First-principles data

Within MS-B86bl, a nanosheet of ClCr₂ISe₂ in Pmm2, No. 25 (1-layer slab) is found to have a highest spin magnetic moment among all atomic sites of 3.082 Bohr magnetons.